Crystal	Symmetry	Method	Remark	Calculated Eg^dir − Eg (TASK) [eV]
yttrium orthoaluminate (YAlO3)	I4/mcm	TASK	-	0.04
CaLuAlO4	C2/m	TASK	-	0.73
CsNaSn2F6	P63mc	TASK	-	0.46
silver aluminum oxide (AgAlO2)	P63/mmc	TASK	-	1.09
SrGdCrO4	C2/m	TASK	-	0.10
CALYO (CaYAlO4)	I4mm	TASK	-	0.59
CsNa3Th2F12	R3	TASK	-	0.08
AgInS2	Pna21	TASK	-	0.00
Li3PS4	Pmn21	TASK	-	0.01
silver(I) oxalate (AgCO2)	P21/c	TASK	-	0.06
Na2CaCl4	Imma	TASK	-	0.00
B2O3	Cc	TASK	-	0.09
Li3TaS4	P-43m	TASK	-	0.25
HoScS3	R32	TASK	4f levels left out	0.16